{"compound": "SiGe7", "space_group": "P-43m", "system": "-1% biaxial strain in the (110) plane", "method": "DFT-PBEsol", "remark": "doubtful: the gap is so narrow that the bands may be crossed or inverted", "theoretical band gap [eV]": 0.09}
{"compound": "SrZn13", "space_group": "Fm-3c", "system": "biaxially strained by -1% in the (001) plane", "method": "DFT-PBEsol", "theoretical band gap [eV]": 0.00}